r²SCAN+rVV10 gives a free-standing (111) film of 5 cation layers cut from cubic P-43m HfO2 (at +1.5% biaxial strain, bare, held to its symmetry) (remark: not checked against measurements; keeps its phase only while its symmetry is held) a σ_surf along the 7.27 Å cell vector (tension-positive convention) of 5.78 N/m, a surface stress ⊥ 7.27 Å cell edge (+ tensile, − compressive) of 5.77 N/m and an absolute in-plane shear surface stress parallel to the 7.27 Å cell edge of 0.01 N/m.